Simulation summary

Crystal	Functional	Remark	Result
I-42d AgGaS2(110) on R-3m KHoS2(10-11)	r2SCAN+rVV10	-	work per unit area to separate the interface into two free surfaces 0.62 J/m²; shortest interatomic distance across the interface 2.27 angstrom; dipole-induced potential shift at the interface 1.91 eV
P63mc CdS(11-20) on R-3m SnSb2Te4(0001)	r2SCAN+rVV10	-	work per unit area to separate the interface into two free surfaces 0.23 J/m²; shortest interatomic distance across the interface 3.46 angstrom; dipole-induced potential shift at the interface 0.27 eV
stack of two Ta$_{2}$PdS$_{6}$ monolayers	r2SCAN+rVV10	this method failed a lab check: work of separation	energy per unit area required to separate the layers 0.339 J/m²
R-3m RbHoS2(10-14) on R3m InGaZnO4(11-20)	r2SCAN+rVV10	-	work per unit area to separate the interface into two free surfaces 1.52 J/m²; shortest interatomic distance across the interface 2.21 angstrom; dipole-induced potential shift at the interface -1.47 eV